## Au10SbAs (R32)
LAK results
remark: doubtful: it includes the strain energy of another functional's geometry
energy of mixing from Au5Sb and Au5As in the R32 structure: -0.088 meV/atom